Calculated properties

Formula; Space group; Theory; Hole mass (harmonic mean over directions) [m_e]
SnGeSi22; #1; r2SCAN meta-GGA; 0.214